Simulation summary

AlLiO6Ti2 [No. 25], P = 3 GPa / LDA / hole conductivity effective mass (directional harmonic mean) 2.291 m_0